Simulation summary

- AgScSe2 in R3m, #160: r2SCAN meta-GGA conduction-band density-of-states effective mass 2.2 m₀, NC (300 K) 8.1e+19 per cm³, gap to the next-higher conduction band 1.43 eV, hole effective mass 0.52 m₀, density-of-states mass md* for holes 0.87 m₀, effective density of states in the valence band at 300 K 2.1e+19 per cm³
- AgC3O5N5 in P2_1/c, #14: r2SCAN meta-GGA conduction-band density-of-states effective mass 13 m₀, NC (300 K) 1.1e+21 per cm³, gap to the next-higher conduction band 0.00 eV, hole effective mass 22 m₀, density-of-states mass md* for holes 19 m₀, effective density of states in the valence band at 300 K 2.1e+21 per cm³
- Cs4Bi2MnCl12 in R-3m: r2SCAN+U+rVV10 conduction-band density-of-states effective mass 1.3 m₀, NC (300 K) 3.7e+19 per cm³, separation between the lowest conduction band and the next one of the same spin 0.19 eV, hole effective mass 1.9 m₀, density-of-states mass md* for holes 3.5 m₀, effective density of states in the valence band at 300 K 1.7e+20 per cm³
- BaCeO3 in Pnma: r2SCAN meta-GGA conduction-band density-of-states effective mass 49 m₀, NC (300 K) 8.7e+21 per cm³, gap to the next-higher conduction band 0.00 eV, hole effective mass 2.0 m₀, density-of-states mass md* for holes 2.4 m₀, effective density of states in the valence band at 300 K 9.4e+19 per cm³
- Co2F5 in P-1, #2: r2SCAN+U conduction-band density-of-states effective mass 6.5 m₀, NC (300 K) 4.1e+20 per cm³, separation between the lowest conduction band and the next one of the same spin 0.02 eV, energy separation to the opposite-spin conduction band minimum 3.06 eV, hole effective mass 38 m₀, density-of-states mass md* for holes 17 m₀
- Cs2Li2PuS4 in C2/m, #12: r2SCAN+rVV10 conduction-band density-of-states effective mass 7.1 m₀, NC (300 K) 4.7e+20 per cm³, separation between the lowest conduction band and the next one of the same spin 0.06 eV, energy separation to the opposite-spin conduction band minimum 1.27 eV, hole effective mass 1.7 m₀, density-of-states mass md* for holes 4.2 m₀
- K3Ca2PuO6 in C2/m, #12: r2SCAN meta-GGA conduction-band density-of-states effective mass 29 m₀, NC (300 K) 4e+21 per cm³, separation between the lowest conduction band and the next one of the same spin 0.37 eV, hole effective mass 17 m₀, density-of-states mass md* for holes 16 m₀, effective density of states in the valence band at 300 K 1.6e+21 per cm³
- BaGaB4O8(OH)·H2O in C2/c, #15: r2SCAN meta-GGA conduction-band density-of-states effective mass 0.56 m₀, NC (300 K) 1.1e+19 per cm³, gap to the next-higher conduction band 0.27 eV, hole effective mass 22 m₀, density-of-states mass md* for holes 16 m₀, effective density of states in the valence band at 300 K 1.6e+21 per cm³
- CsAuI2 in C2/m, #12: r2SCAN+rVV10 conduction-band density-of-states effective mass 0.85 m₀, NC (300 K) 2e+19 per cm³, gap to the next-higher conduction band 1.17 eV, hole effective mass 1.6 m₀, density-of-states mass md* for holes 3.7 m₀, effective density of states in the valence band at 300 K 1.8e+20 per cm³
- CaCeN2 in I4_1/amd, #141: r2SCAN meta-GGA conduction-band density-of-states effective mass 25 m₀, NC (300 K) 3.2e+21 per cm³, gap to the next-higher conduction band 0.00 eV, hole effective mass 1.9 m₀, density-of-states mass md* for holes 5.7 m₀, effective density of states in the valence band at 300 K 3.4e+20 per cm³
- C6H8N2O2 in P2_1/c, #14: r2SCAN+rVV10 conduction-band density-of-states effective mass 5.5 m₀, NC (300 K) 3.2e+20 per cm³, gap to the next-higher conduction band 0.00 eV, hole effective mass 3.5 m₀, density-of-states mass md* for holes 4.4 m₀, effective density of states in the valence band at 300 K 2.3e+20 per cm³
- HgInAlSe4 in I-4, #82: r2SCAN+rVV10 conduction-band density-of-states effective mass 0.16 m₀, NC (300 K) 1.7e+18 per cm³, gap to the next-higher conduction band 2.33 eV, hole effective mass 0.78 m₀, density-of-states mass md* for holes 1.4 m₀, effective density of states in the valence band at 300 K 4.1e+19 per cm³
- Na4Cr2O8·3H2O in Fdd2, #43: r2SCAN meta-GGA conduction-band density-of-states effective mass 19 m₀, NC (300 K) 2.1e+21 per cm³, gap to the next-higher conduction band 0.00 eV, hole effective mass 18 m₀, density-of-states mass md* for holes 18 m₀, effective density of states in the valence band at 300 K 2e+21 per cm³
- RbNb2PS10 in Pc, #7: r2SCAN meta-GGA conduction-band density-of-states effective mass 9.2 m₀, NC (300 K) 7e+20 per cm³, gap to the next-higher conduction band 0.00 eV, hole effective mass 3.0 m₀, density-of-states mass md* for holes 7.0 m₀, effective density of states in the valence band at 300 K 4.6e+20 per cm³
- Nd2Mo2O7 in I41/a: r2SCAN+U conduction-band density-of-states effective mass 1.1 m₀, NC (300 K) 2.8e+19 per cm³, separation between the lowest conduction band and the next one of the same spin 0.44 eV, energy separation to the opposite-spin conduction band minimum 1.33 eV, hole effective mass 1.8 m₀, density-of-states mass md* for holes 3.7 m₀
- Cs3InSb2 in Ibam, #72: r2SCAN+rVV10 conduction-band density-of-states effective mass 0.21 m₀, NC (300 K) 2.4e+18 per cm³, gap to the next-higher conduction band 0.47 eV, hole effective mass 1.7 m₀, density-of-states mass md* for holes 2.6 m₀, effective density of states in the valence band at 300 K 1.1e+20 per cm³
- RbNbOCl4 in C2, #5: r2SCAN+rVV10 conduction-band density-of-states effective mass 3.5 m₀, NC (300 K) 1.6e+20 per cm³, gap to the next-higher conduction band 0.62 eV, hole effective mass 3.8 m₀, density-of-states mass md* for holes 11 m₀, effective density of states in the valence band at 300 K 9.3e+20 per cm³
- La8GaAl7O24 in Pm-3m: r2SCAN meta-GGA conduction-band density-of-states effective mass 0.92 m₀, NC (300 K) 2.2e+19 per cm³, gap to the next-higher conduction band 0.00 eV, hole effective mass 1.6 m₀, density-of-states mass md* for holes 7.0 m₀, effective density of states in the valence band at 300 K 4.7e+20 per cm³
- Sr3PBr3 in I4_132, #214: r2SCAN+rVV10 conduction-band density-of-states effective mass 1.0 m₀, NC (300 K) 2.6e+19 per cm³, gap to the next-higher conduction band 0.00 eV, hole effective mass 11 m₀, density-of-states mass md* for holes 10 m₀, effective density of states in the valence band at 300 K 8.3e+20 per cm³
- FrLi2I3 in P-4m2, #115: r2SCAN+rVV10 conduction-band density-of-states effective mass 0.32 m₀, NC (300 K) 4.6e+18 per cm³, gap to the next-higher conduction band 0.19 eV, hole effective mass 3.9 m₀, density-of-states mass md* for holes 8.5 m₀, effective density of states in the valence band at 300 K 6.2e+20 per cm³
- Sr5Si2As6 in Pbam, #55: r2SCAN+rVV10 conduction-band density-of-states effective mass 0.25 m₀, NC (300 K) 3.2e+18 per cm³, gap to the next-higher conduction band 0.18 eV, hole effective mass 0.52 m₀, density-of-states mass md* for holes 2.4 m₀, effective density of states in the valence band at 300 K 9.5e+19 per cm³
- K4Cd2PbSn in Amm2, #38: r2SCAN meta-GGA conduction-band density-of-states effective mass 0.78 m₀, NC (300 K) 1.7e+19 per cm³, gap to the next-higher conduction band 0.50 eV, hole effective mass 0.72 m₀, density-of-states mass md* for holes 0.83 m₀, effective density of states in the valence band at 300 K 1.9e+19 per cm³
- Ca3Mn2O7 in I4/mmm: r2SCAN+U conduction-band density-of-states effective mass 1.6 m₀, NC (300 K) 5.2e+19 per cm³, separation between the lowest conduction band and the next one of the same spin 0.00 eV, hole effective mass 1.7 m₀, density-of-states mass md* for holes 2.9 m₀, effective density of states in the valence band at 300 K 1.3e+20 per cm³
- RbEr2Cu3Se5 in Cmcm, #63: r2SCAN meta-GGA conduction-band density-of-states effective mass 0.69 m₀, NC (300 K) 1.5e+19 per cm³, gap to the next-higher conduction band 0.00 eV, hole effective mass 0.70 m₀, density-of-states mass md* for holes 0.92 m₀, effective density of states in the valence band at 300 K 2.2e+19 per cm³
- Cu2NiO3 in Pmmn, #59: r2SCAN+U conduction-band density-of-states effective mass 6.8 m₀, NC (300 K) 4.4e+20 per cm³, separation between the lowest conduction band and the next one of the same spin 0.00 eV, hole effective mass 2.1 m₀, density-of-states mass md* for holes 7.0 m₀, effective density of states in the valence band at 300 K 4.6e+20 per cm³
- CaNpTiO6 in P-31c: r2SCAN meta-GGA conduction-band density-of-states effective mass 19 m₀, NC (300 K) 2.1e+21 per cm³, separation between the lowest conduction band and the next one of the same spin 0.00 eV, energy separation to the opposite-spin conduction band minimum 0.10 eV, density-of-states mass md* for holes 29 m₀, effective density of states in the valence band at 300 K 3.9e+21 per cm³
- C17H16O5 in P-1, #2: r2SCAN+rVV10 conduction-band density-of-states effective mass 14 m₀, NC (300 K) 1.4e+21 per cm³, gap to the next-higher conduction band 0.20 eV, hole effective mass 22 m₀, density-of-states mass md* for holes 9.5 m₀, effective density of states in the valence band at 300 K 7.4e+20 per cm³
- Rb2Fe2Cl7 in C2/m: r2SCAN+U+rVV10 conduction-band density-of-states effective mass 14 m₀, NC (300 K) 1.3e+21 per cm³, separation between the lowest conduction band and the next one of the same spin 1.09 eV, density-of-states mass md* for holes 16 m₀, effective density of states in the valence band at 300 K 1.7e+21 per cm³, valence-band separation Ev1 − Ev2 within the VBM spin channel 1.19 eV
- RbLiTcBr6 in P-31c, #163: r2SCAN+rVV10 conduction-band density-of-states effective mass 8.8 m₀, NC (300 K) 6.5e+20 per cm³, separation between the lowest conduction band and the next one of the same spin 0.00 eV, hole effective mass 27 m₀, density-of-states mass md* for holes 8.7 m₀, effective density of states in the valence band at 300 K 6.5e+20 per cm³
- Ca2CrHfO6 in P2_1/c, #14: r2SCAN+U conduction-band density-of-states effective mass 4.8 m₀, NC (300 K) 2.7e+20 per cm³, separation between the lowest conduction band and the next one of the same spin 0.00 eV, energy separation to the opposite-spin conduction band minimum 1.43 eV, hole effective mass 5.7 m₀, density-of-states mass md* for holes 8.8 m₀
- Na3Al2(PO4)2F3 in Cmc2_1, #36: r2SCAN meta-GGA conduction-band density-of-states effective mass 0.54 m₀, NC (300 K) 9.9e+18 per cm³, gap to the next-higher conduction band 1.68 eV, hole effective mass 2.7 m₀, density-of-states mass md* for holes 4.9 m₀, effective density of states in the valence band at 300 K 2.7e+20 per cm³
- EuGeN2 in I-42d, #122: r2SCAN meta-GGA conduction-band density-of-states effective mass 0.20 m₀, NC (300 K) 2.2e+18 per cm³, separation between the lowest conduction band and the next one of the same spin 0.23 eV, energy separation to the opposite-spin conduction band minimum 0.36 eV, hole effective mass 23 m₀, density-of-states mass md* for holes 11 m₀